{"formula": "tetragonal Ti3PdNi2 (110)", "sg": "P4/mmm, no. 123", "case": "7.9 Å slab", "xc": "r2SCAN+rVV10", "electronic density of states near the Fermi level (within about 0.2 eV) [states/eV per atom]": 1.107}
{"formula": "cubic PtCu3 (111)", "sg": "Pm-3m, no. 221", "case": "10.6 Å slab", "xc": "DFT-r2SCAN", "electronic density of states near the Fermi level (within about 0.2 eV) [states/eV per atom]": 0.353}
{"formula": "rhombohedral Ag6Cu (10-11)", "sg": "R-3, no. 148", "case": "14.2 Å slab", "xc": "DFT-HSE06", "electronic density of states near the Fermi level (within about 0.2 eV) [states/eV per atom]": 0.261}
{"formula": "PrMnGe", "sg": "P4/nmm", "case": "(100) surface, 8.0 Å film", "xc": "DFT-PBEsol", "electronic density of states near the Fermi level (within about 0.2 eV) [states/eV per atom]": 2.587, "spin polarisation of the electronic states near the Fermi level [%]": 64.65, "maximum local spin moment [Bohr magnetons]": 2.168}
{"formula": "V4Mo", "sg": "R-3m", "case": "(0001) surface, 17.4 Å film", "xc": "HSE12s", "electronic density of states near the Fermi level (within about 0.2 eV) [states/eV per atom]": 1.151}
{"formula": "Fe4Pt3Ni", "sg": "P4/mmm", "xc": "HSEsol", "electronic density of states near the Fermi level (within about 0.2 eV) [states/eV per atom]": 0.462, "spin polarisation of the electronic states near the Fermi level [%]": -54.95, "maximum local spin moment [Bohr magnetons]": 3.417}
{"formula": "tetragonal SrIr2Si2 (100)", "sg": "P4/nmm, no. 129", "case": "4.1 Å slab", "xc": "DFT-r2SCAN", "remark": "doubtful", "electronic density of states near the Fermi level (within about 0.2 eV) [states/eV per atom]": 0.343}
{"formula": "triclinic Au8ZnAl2 (001)", "sg": "P-1, no. 2", "case": "19.8 Å slab", "xc": "DFT-PBEsol", "remark": "doubtful: the cells may differ in a second way, such as a distortion that only some of them made, so their differences needn't come from the stated change", "electronic density of states near the Fermi level (within about 0.2 eV) [states/eV per atom]": 0.310}
{"formula": "orthorhombic Zr2TiIr2In3 (010)", "sg": "Amm2, no. 38", "case": "19.3 Å slab", "xc": "DFT (LDA)", "electronic density of states near the Fermi level (within about 0.2 eV) [states/eV per atom]": 0.576}
{"formula": "tetragonal Ti6IrCo", "sg": "I4/mmm, no. 139", "xc": "DFT-r2SCAN", "electronic density of states near the Fermi level (within about 0.2 eV) [states/eV per atom]": 1.008, "spin polarisation of the electronic states near the Fermi level [%]": -0.10, "maximum local spin moment [Bohr magnetons]": 1.456}
{"formula": "LaAg4Al2", "case": "(100) film, about 10 Å thick (on the ordered crystal's own axes), with Li for the outermost Ag", "xc": "HSEsol", "electronic density of states near the Fermi level (within about 0.2 eV) [states/eV per atom]": 0.439}
{"formula": "tetragonal Mg4Zr5", "sg": "I4/mmm, no. 139", "xc": "DFT (LDA)", "electronic density of states near the Fermi level (within about 0.2 eV) [states/eV per atom]": 1.080}